Computed values

glassy Hf–Al–La–Zr–O (12.1 at.% Hf, 10.6 at.% Al, 9.2 at.% La, 4.8 at.% Zr and 63.4 at.% O) by r2SCAN+rVV10 (remark: a learned potential made the glass) → mean Born charge of Al 2.84 e, mean Born charge of Hf 4.70 e, mean Born charge of La 4.19 e, mean Born charge of O -2.34 e, mean Born charge of Zr 4.78 e
glassy In–O–Sn–Zn (31.4 at.% In, 59.5 at.% O, 3.2 at.% Sn and 5.9 at.% Zn) by r2SCAN+rVV10 (remark: a learned potential made the glass; this method failed its lab check; its conductivities tend to be low) → Allen–Feldman thermal conductivity κ_AF at T = 600 K 0.922 W/mK